Calculated properties

An O atom (bonded to 3 Ga; 3.84 Å from the defect) at an O vacancy holding two H (charge +2; as one H on metal and a hydroxyl; the missing O was bonded to 2 Ga; nearest metals Ga at 1.8 Å, Ga at 2.0 Å, Ga at 2.7 Å, In at 3.3 Å and In at 3.5 Å) in amorphous indium gallium oxide with an atomic In:Ga ratio of 1:2 was studied in LAK on r²SCAN geometries (remark: such values missed their lab check; a learned potential made the glass), where its quadrupole coupling C_Q of ¹⁷O equals 4.53 MHz.
Within r²SCAN with semicore states, an O atom (bonded to 3 In at 2.08 to 2.13 Å) in amorphous oxide with a metal composition of In:Ga:Zn = 4:1:1 (defect-free, quenched sample 5) (remark: such values missed their lab check; a learned potential made the glass) is found to have a quadrupole coupling C_Q of ¹⁷O of 4.46 MHz.
An O atom (bonded to 2 Ga at 1.78 to 1.80 Å) in amorphous In-Ga-Zn oxide (In:Ga:Zn = 1:4:1) (defect-free, quenched sample 6) was studied in r²SCAN with semicore states (remark: such values missed their lab check; a learned potential made the glass), where its quadrupole coupling C_Q of ¹⁷O equals -5.31 MHz.
Within r²SCAN, an O atom (bonded to 3 In and 1 Ga; 3.31 Å from the defect) at interstitial H (charge -1; as a hydroxyl; nearest metals In at 2.8 Å, In at 2.9 Å, Ga at 2.9 Å, In at 3.0 Å and In at 3.1 Å) in amorphous indium gallium oxide with an atomic In:Ga ratio of 2:1 (remark: such values missed their lab check; a learned potential made the glass; metals trap two of the electrons, and in HSE06 such forms are almost never as stable as charge +1; includes a lasting rearrangement of the glass) is found to have a quadrupole coupling C_Q of ¹⁷O of 2.89 MHz and a field-gradient asymmetry η of 0.43.
An O atom (bonded to 3 In at 2.04 to 2.15 Å) in amorphous indium zinc oxide with an atomic In:Zn ratio of 2:1 (defect-free, quenched sample 3) was studied in r²SCAN with semicore states (remark: such values missed their lab check; a learned potential made the glass), where its quadrupole coupling C_Q of ¹⁷O equals 2.74 MHz.
Within r²SCAN, an O atom (bonded to 2 In, 1 Ga and 1 Zn; 3.07 Å from the defect) at an O vacancy with one H 2.5 Å away (charge -1; as H on metal; the missing O was bonded to 2 In, 1 Ga and 1 Zn; the metals nearest to the vacant site are In at 1.8 Å, In at 1.9 Å, In at 2.7 Å, In at 3.3 Å and Ga at 3.6 Å) in amorphous In-Ga-Zn oxide (In:Ga:Zn = 5:1:3) (remark: such values missed their lab check; a learned potential made the glass; it may ionize in a larger cell; metals trap two of the electrons, and in HSE06 such forms are almost never as stable as charge +1) is found to have a quadrupole coupling C_Q of ¹⁷O of -3.50 MHz and a field-gradient asymmetry η of 0.56.
An O atom (bonded to 1 In and 2 Ga; to 3 Ga without the defect; 2.75 Å from the defect) at an O vacancy holding one H (charge +1; as H on metal; the missing O was bonded to 1 In and 2 Ga; nearest metals Ga at 1.8 Å, In at 1.9 Å, Ga at 2.8 Å, Ga at 3.3 Å and Ga at 3.4 Å) in amorphous oxide with a metal composition of In:Ga:Zn = 2:3:1 was studied in HSE06 on r²SCAN geometries (remark: such values missed their lab check; a learned potential made the glass), where its quadrupole coupling C_Q of ¹⁷O equals 5.40 MHz.
An O atom (bonded to 2 In and 1 Ga at 2.04 to 2.16 Å) in amorphous oxide with a metal composition of In:Ga:Zn = 1:2:1 (defect-free, quenched sample 8) was studied in r²SCAN with semicore states (remark: such values missed their lab check; a learned potential made the glass), where its quadrupole coupling C_Q of ¹⁷O equals 6.15 MHz.